monoclinic sodium scandium tetrafluoride (NaScF4) (space group Cc, No. 9)
functional: r²SCAN
ρ_calc: 3.30 g/cm3
cohesive energy (E_coh): 5.28 eV per atom